Calculated properties

DFT-PBEsol run on hexagonal Sc2AlBi3 in P-6m2, no. 187, in the unit cell of Sc2AlSb3 finished: near-Fermi-level density of states (DOS, window half-width ≈ 0.2 eV) = 0.316 states/eV per atom
DFT (LDA) run on tetragonal ordered Hf0.75Ti0.25C in P4/mmm, no. 123 finished: near-Fermi-level density of states (DOS, window half-width ≈ 0.2 eV) = 0.147 states/eV per atom
DFT-PBEsol run on trigonal CdMn3Te4 in P-3m1, no. 164 (remark: not the ground state) finished: near-Fermi-level density of states (DOS, window half-width ≈ 0.2 eV) = 0.773 states/eV per atom, degree of spin polarisation around E_F = -24.70 %, largest atomic spin magnetic moment = 3.672 Bohr magnetons
LDA (VWN) run on L10 NiFe in P4/mmm, no. 123 finished: near-Fermi-level density of states (DOS, window half-width ≈ 0.2 eV) = 0.681 states/eV per atom, average v_F = 4.314 10⁵ m/s, degree of spin polarisation around E_F = -23.87 %, largest atomic spin magnetic moment = 2.478 Bohr magnetons; vs experimental value: Fe0.5Ni0.5 (alloy, Fm-3m): ordered moment 2.54 μB (single crystal, for Fe, 300 K, disordered, neutron scattering)